Computed values

Q: What does r2SCAN with half a core hole give for an O atom (neighbours In at 2.10 Å (which has 5 O), In at 2.15 Å (5 O), In at 2.17 Å (6 O), In at 2.18 Å (6 O)) in amorphous In2O3 (defect-free, quenched sample 6, 1 eV broadening, energy scale calibrated to ZnO's measured peak) (remark: not checked against measurements; a learned potential made the glass)?
A: The σ_peak (O K-edge absorption, 1st of 3 peaks) is 1.44 Mb, the O K-edge absorption cross section at the 2nd of 3 peaks is 0.70 Mb and the O K-edge NEXAFS cross section at the 3rd of 3 maxima is 0.82 Mb.

Task: estimate the DD-r2SCAN result for the strontium–sulfur complex (SrHf–SO) in baddeleyite-type hafnia (most stable configuration of each charge state) (remark: not checked against measurements).
Answer: relaxation volume for q = -2, E_F at the VBM 17.0 Å3, relaxation volume of the defect with charge -2, electron chemical potential at the CBM 14.5 Å3, dE_f/dε_∥ ((001) biaxial strain, tension positive, charge state -2, E_F = E_VBM) -585 meV/% and strain sensitivity of the charged-state formation energy at the VBM, q = -2, uniaxial tensile stress along [100], signed per unit tensile strain -165 meV/%

Q: What does PBEsol on HSE06 geometries give for the yttrium–yttrium complex (YAl–YAl) in α-aluminum oxide (charge +2, spin 1, about C1 symmetry, nucleus: Y with 9 O at 2.04 to 2.91 Å, part of the defect, 6.14 Å from the atom with the most spin) (remark: the isotropic part lacks core polarization)?
A: The A_iso(⁸⁹Y) is 1.32 MHz and the anisotropic ⁸⁹Y hyperfine parameter b (A∥ = a + 2b) is -0.71 MHz.

Task: estimate the HSE06 on r2SCAN geometries result for a Ga atom (bonded to 5 O at 1.81 to 2.17 Å) in amorphous In-Ga-Zn-O (In:Ga:Zn = 1:4:1) (no defects, quench #4) (remark: such values missed their lab check; a learned potential made the glass).
Answer: ⁷¹Ga quadrupole coupling constant (C_Q) 12.8 MHz

Q: What does rev-vdW-DF2 give for Rh(EtCp)(chd) adsorbed on Rh(211) precovered with 7.9 NH per nm² (1.78 nm² cell, chd: 1,3-cyclohexadiene)?
A: The length of the longest C-C bond within the adsorbed species is 1.54 angstrom and the d_max(Rh-C) within the adsorbate is 2.32 angstrom.

Q: What does HSE06 give for the nitrogen–beryllium complex (NC–BeC) in carbon (Fd3̄m) (most stable configuration of each charge state)?
A: The relaxation volume of the defect with charge 0 is 3.2 Å3, the lowest (most negative or least positive) strain derivative of the formation energy among defect orientations, (001) biaxial tension, q = 0 is -209 meV/%, the upper bound over defect orientations of the formation energy change per unit tensile biaxial strain in the (001) plane, defect charge 0 is -142 meV/%, the strain derivative of the defect formation energy for uniaxial stress along [110] (tensile strain positive), charge state 0, minimum over defect orientations is -117 meV/% and the strain derivative of the defect formation energy for uniaxial stress along [110] (tensile strain positive), charge state 0, maximum over defect orientations is -45 meV/%.

Task: estimate the HSE06-D3(BJ)//r2SCAN+rVV10 with a CCSD(T) cluster correction result for the etch step (*O)3Si(OSi(CH3)3) + HF(g) + NH3(g) → (*O)2SiF(OSi(CH3)3) + *OH + NH3(g) (HF breaking the Si-O back bond, with NH3 as the proton's relay) on amorphous SiO2 with 2.1 OSiMe3 and 2.1 OH per nm² (at the Si that starts bonded to O at 1.59, O at 1.61, O at 1.65 and O at 1.65 Å, whose 1.61 Å bond breaks, 1.45 nm² cell) (remark: r2SCAN+rVV10 missed its lab check on barriers; one patch of a glass that a learned potential made; one site of one small amorphous model).
Answer: intrinsic activation barrier (referenced to the adsorbed reactants) 0.91 eV, E_TS (relative to separated reactants) -0.33 eV and activation energy of the reverse reaction starting from the adsorbed products 0.31 eV

Q: What does ωB97M-V/SMD//B3LYP-D4 give for INT2 for Si–O bond cleavage in Si(OSiH₃)F₂-OSiH₃ (SiO₂ cluster model) by aqueous OH⁻ (6 further explicit waters, etchant at 1 mol/L, associative path; at this point: adduct)?
A: The Wiberg bond order between the central Si and the leaving O is 0.55, the central Si atomic charge (IAO) is 1.89 e and the net atomic charge of the leaving O from IAO population analysis is -1.00 e.

Q: What does r2SCAN+rVV10 give for the band of the O-H stretch of weakly hydrogen-bonded OH bonded to Ga (one mode per cell) at the reacting site before the step O-H* + O-SiH2(NHtBu)* → (O)2SiH2* + tBuNH2 (earlier: SiH2(NHtBu)2 binds at O-H and loses NHtBu as tBuNH2) on a-InGaZnO₄ (6.9 OH/nm²) (slab model with a cell area of 1.2 nm²) (remark: one small patch, and a learned potential made the glass)?
A: The average length of the stretching bonds is 0.961 angstrom, the Cartesian interatomic force constant along the bond is 50.0 eV/Å² and the H···C hydrogen-bond length is 2.43 angstrom.

Q: What does PBE0-D3(BJ)/SMD//B3LYP-D4 give for the Si-N cleavage reaction in silicon nitride wet etching by aqueous H₂F₃⁻ (model cluster Si(NH₂)₂(OH)-NH₂) (3 additional explicit water molecules, 1 M etchant, associative mechanism) (remark: this method missed its lab check)?
A: The ΔG(separated reactants → reactant complex) at 25 °C is -6.8 kJ/mol, the Gibbs free energy of the first transition state (Si-F bond formation) relative to the separated reactants at 25 °C is 16.1 kJ/mol, the G(first intermediate, adduct) − G(separated reactants) at 25 °C is -42.3 kJ/mol, the ΔG(IM2) relative to isolated reactants (adduct, T = 25 °C) is -38.4 kJ/mol, the G_rel(TS2) at 25 °C (Si–N bond rupture, isolated reactants = 0) is -23.9 kJ/mol and the G_rel of the product complex (25 °C, reference: infinitely separated reactants) is -90.9 kJ/mol.

Q: What does G0W0 from r2SCAN + r2SCAN relaxation energies give for Mo on Ta's site in Aurivillius-phase SrBi2Ta2O9 (Cmc21) (remark: less sure for a partly filled d or f shell; the host's gap is unsure; not converged with the cell's size; not checked against measurements)?
A: The ε(1+/0) − E_v is 2.72 eV and the ε(0/1-) − E_v is 3.62 eV.

Task: estimate the r2SCAN result for the gallium–gallium complex (GaSi–GaSi) in diamond cubic silicon (overall spin moment 0 μB when the defect charge is 0, 1 μB when it is -1) (remark: such barriers missed their lab check, and real ones can be far lower).
Answer: Marcus electron-capture barrier, q = 0 0.15 eV and nonradiative hole capture barrier in the Marcus approximation, charge state -1 before capture 0.01 eV

Q: What does LAK on r2SCAN geometries give for InAlP2 (P-4m2) with Ge on 6.25% of the In sites (6.8×10²⁰ cm⁻³) (ordered alloy, periodic array of neutral dopants, at the undoped r2SCAN lattice, no spin-orbit coupling) (remark: not checked against measurements)?
A: The v_doped/v_undoped (conduction band velocity, supercell folding corrected, at the filling level for one electron per dopant) is 1.09, the unfolded conduction band (CB) weight at the Fermi level for an electron density equal to the dopant density is 78 %, the Ge-derived fraction of the conduction band (CB) at the nominal Fermi level for one electron per impurity is 5.6 % and the projected weight of the undoped conduction band on the atom to be replaced, at the level one electron per dopant would reach is 2.6 %.

Q: What does r2SCAN ΔSCF give for the aluminum–aluminum complex (AlGa–AlGa) in wurtzite gallium(III) nitride (charge 0, atom: N with 2 Al at 1.90 to 1.91 Å and 2 Ga at 1.96 Å, 1.9 Å from the defect) (remark: such values missed their lab check)?
A: The change in nitrogen 1s binding energy from its perfect-crystal value is -0.14 eV, the initial-state contribution to the N 1s core-level shift relative to the perfect crystal is -0.38 eV and the core-hole screening component of the nitrogen 1s XPS chemical shift vs. the defect-free crystal is 0.24 eV.

Q: What does r2SCAN on HSE06 geometries give for B on Si's site next to Mg on Si's site in 4H-SiC (P63mc) (4H polytype, charge -1, spin 1, on the quasi-cubic site of Si and the quasi-cubic site of Si, about C1 symmetry, nucleus: C with 3 Si at 1.85 to 1.86 Å and 1 Mg at 2.16 Å, 3.53 Å from the atom with the most spin) (remark: the ground state is unsure)?
A: The N↑ − N↓ in the atom's Voronoi cell is 0.466 electrons.

Q: What does r2SCAN give for an O atom (neighbours In at 2.12 Å (which has 5 O), In at 2.13 Å (5 O), In at 2.27 Å (4 O); 4.45 Å from the defect) at an O vacancy holding one H (charge 0; as H on metal; the missing O was bonded to 1 In and 3 Zn; nearest metals Zn at 1.8 Å, Zn at 2.3 Å, Zn at 2.3 Å, In at 3.1 Å and Zn at 3.6 Å) in amorphous In-Ga-Zn-O (In:Ga:Zn = 2:1:2) (remark: not checked against measurements; a learned potential made the glass; this form is never the stable one in HSE06)?
A: The ¹⁷O Fermi contact term is -64.3 MHz, the principal value of A(¹⁷O) with the smallest magnitude is -51.4 MHz, the intermediate-magnitude principal component of the oxygen-17 hyperfine interaction is -51.6 MHz and the largest-magnitude ¹⁷O A-tensor principal component is -89.8 MHz.

Q: What does ωB97M-V without VV10//ωB97X-D3(BJ) give for gaseous W(CO)4(PMe3) (name: tetracarbonyl(trimethylphosphine)tungsten)?
A: The permanent dipole moment (PDM) is 6.61 D.

Q: What does harmonic transition-state theory on RPBE//rev-vdW-DF2 give for NHN(ads) → NH(ads) + N(ads) on the Ir(100) surface?
A: The lg(k_fwd/s⁻¹) at 200 °C is 8.4, the lg(k_fwd/s⁻¹) at 300 °C is 9.2, the lg(k_fwd/s⁻¹) at 400 °C is 9.9 and the 300 °C reverse rate constant per site at unit coverages, log10(k/s⁻¹) is 5.0.

Q: What does ωB97M-V/SMD//B3LYP-D4 give for the first transition state in the aqueous oxidation of the Ge-H bond of Ge(SiH3)2(OH)-H (a cluster model of SiGe) by H2O2 (3 further explicit waters, etchant at 1 mol/L, multistep oxidation; at this point: Ge-O forms and 3 H transfers)?
A: The Wiberg bond order between the central Ge and the leaving H is 0.93, the central Ge atomic charge (IAO) is 0.50 e, the net atomic charge of the leaving H from IAO population analysis is -0.10 e and the Ge-O Wiberg bond order (forming bond) is 0.18.

Task: estimate the r2SCAN+rVV10 result for AlMe2(OiPr) adsorbed on bare β-Ga2O3(010) (molecularly adsorbed at 0.73 per nm²) (remark: the surface is metastable, as it has a lower form; at best metastable, as a reacted form is lower in r2SCAN+rVV10).
Answer: shortest bond from adsorbate C to surface Ga 2.07 angstrom, shortest bond from adsorbate Al to surface O 1.78 angstrom, shortest bond from adsorbate O to surface Ga 1.89 angstrom, largest adsorption-induced change in Al-C bond length 0.322 angstrom, largest adsorption-induced change in Al-O bond length 0.292 angstrom and largest adsorption-induced change in C-O bond length 0.030 angstrom

Q: What does DD-PBE0 on HSE06 geometries give for the boron–boron complex (BMg–BMg) in magnesia (Fm3̄m) (charge -1, spin 1/2, about C2v symmetry, nucleus: O with 1 B at 1.44 Å and 4 Mg at 1.97 to 2.23 Å, 1.44 Å from the atom with the most spin, mean of 2 alike)?
A: The ¹⁷O Fermi contact term is -3.73 MHz, the A_dip(¹⁷O) (A∥ = A_iso + 2A_dip) is -7.35 MHz, the nuclear quadrupole coupling constant of ¹⁷O is -4.49 MHz and the N↑ − N↓ in the atom's Voronoi cell is 0.038 electrons.

Task: estimate the r2SCAN result for an O atom (bonded to 3 In and 1 Ga; to 2 In and 1 Ga without the defect; 2.85 Å from the defect) at interstitial H (charge -1; as a hydroxyl; nearest metals Ga at 2.5 Å, Ga at 2.6 Å, In at 2.6 Å, Ga at 2.8 Å and In at 2.8 Å) in amorphous In-Ga-O with In:Ga = 1:2 (remark: such values missed their lab check; a learned potential made the glass; metals trap two of the electrons, and in HSE06 such forms are almost never as stable as charge +1; includes a lasting rearrangement of the glass).
Answer: ¹⁷O quadrupolar coupling constant C_Q 2.85 MHz and quadrupolar asymmetry parameter η_Q 0.39

Q: What does rev-vdW-DF2 give for AlH2(EtCp) adsorbed on Al-terminated Ni2Al3(10-11) (remark: this method missed its lab check; an adsorbate's ring lies on the surface, and has nearly left its metal)?
A: The E_ads (negative if bound) is -2.45 eV and the E_f [reference phases: Al(s), CH₄(g), H₂(g)] is 5.27 eV.

Q: What does PBEsol give for antipolar o-HfO₂ (Pbca) with 3.12% of cation sites occupied by Sr and 3.12% by Mo (zero pressure, one Hf₃₀SrMoO₆₄ SQS) (remark: not checked against measurements)?
A: The computed energy band gap (counting any defect levels) is 1.72 eV.

Task: estimate the r2SCAN result for a Zn atom (bonded to 5 O; 3.37 Å from the defect) at interstitial H (charge -1; as H on metal; nearest metals Zn at 1.6 Å, Zn at 1.7 Å, Zn at 2.0 Å, Zn at 2.6 Å and Zn at 3.4 Å) in amorphous In-Zn oxide (In:Zn = 1:3) (remark: not checked against measurements; a learned potential made the glass; usually not the lowest form at this charge; without the cell's charged background, about 0.2 eV higher per unit of positive charge; with the core hole its sign may differ).
Answer: initial-state Zn 1s core-level binding energy shift relative to the Zn average in the defect-free film -0.34 eV and change in the atom's initial-state Zn 1s binding energy on introducing the defect -0.14 eV

Q: What does r2SCAN ΔSCF on HSE06 geometries give for an O atom (bonded to 3 Hf at 2.01 to 2.22 Å; 2.3 Å from the defect's centre; 2.3 Å into the amorphous HfO2 from the interface) at an O vacancy with added H (charge -1; 1.5 Å into the amorphous HfO2 from the interface) in a stack of amorphous HfO2 on amorphous SiO2 (remark: atoms' shifts narrowly missed their lab check; one small model of the interface)?
A: The O 1s binding energy shift relative to the average inside the defect-free amorphous HfO₂ is 0.37 eV.

Task: estimate the HSE06 result for tantalum in an interstitial position (Taᵢ) in ordered In₀.₂₅Al₀.₇₅P (P4̄3m) (alloy with ordered site occupancies) (remark: a lower state may be missing; this method missed its lab check on levels).
Answer: luminescence band width at 300 K for capture of a hole by the defect with charge +1 0.24 eV

Task: estimate the RPBE result for BZO (Pm3̄m) (cubic perovskite, uniaxial tensile stress along [111], all other stress components zero) (remark: past the first instability in r2SCAN).
Answer: tensile Cauchy stress σ at a strain of 52.5% 47.0 GPa, tensile Cauchy stress σ at a strain of 55% 46.3 GPa and tensile Cauchy stress σ at a strain of 57.5% 45.6 GPa

Task: estimate the r2SCAN+rVV10 result for the etch step (*O)SiF3 + HF(g) + HF(g) → *OH + HF(g) + SiF4(g) (HF breaking the last Si-O back bond, with a second HF as the proton's relay; once the site has reacted with 2 HF; the site also has a dative bond to *NH2) on amorphous Si₂N₂O with surface concentrations [NH₂] = 1.7 nm⁻², [OH] = 3.4 nm⁻² and [NH] = 3.4 nm⁻² (reactive Si, pre-reaction bond lengths F 1.64, F 1.64, F 1.67, N 1.75, O 1.77 Å, 1.77 Å bond broken, 1.18 nm² supercell) (remark: not checked against measurements; its edge-sharing tetrahedra may be unusually reactive; one patch of a glass that a learned potential made; one site of one small amorphous model; the by-product is still bonded; the reference surface relaxed to a lower form; the surface is metastable, as it has a lower form).
Answer: adsorbed product complex energy with respect to the isolated reactants -1.11 eV and energy cost of releasing both volatile products from the surface into the gas phase 0.81 eV

Q: What does binary-encounter-Bethe (BEB) theory on G0W0 levels//ωB97X-D3(BJ) give for gaseous Ag(C2H4) (name: (ethylene)silver) (remark: not checked against measurements)?
A: The electron-impact TICS at 50 eV is 11.6 Å², the electron-impact TICS at 70 eV is 12.1 Å², the electron-impact TICS at 100 eV is 11.8 Å², the electron-impact TICS at 200 eV is 9.52 Å², the electron-impact TICS at 500 eV is 5.75 Å² and the electron-impact TICS at 1000 eV is 3.53 Å².

Task: estimate the ωB97X-D3(BJ) result for the saddle point for gas-phase formation of Nb(SiF₂CH₃)(CH₃)₂Cl₂ from Nb(CH₃)₃Cl₂ and SiF₂ by insertion (singlet reaction channel).
Answer: breaking niobium–carbon bond distance 2.13 angstrom, MBO(Nb–C) for the breaking bond 1.13, d(Nb–Si) of the forming bond 3.92 angstrom, forming-bond Nb-Si Mayer BO 0.07, d(Si–C) of the forming bond 3.39 angstrom and forming-bond Si-C Mayer BO 0.00

Q: What does rev-vdW-DF2 give for Al(N(CH3)2)3 adsorbed on Al-terminated RuAl(100) precovered with 1.9 Me-amd per nm² (1.61 nm² cell, Me-amd: N,N'-dimethylacetamidinate)?
A: The shortest Al–Ru bond length between adsorbate and surface is 2.62 angstrom, the minimum Al-Al bond length between adsorbate and surface is 2.68 angstrom, the shortest N–Al bond length between adsorbate and surface is 2.03 angstrom, the d_max(Al-N) within the adsorbate is 2.02 angstrom and the d_max(C-N) within the adsorbate is 1.47 angstrom.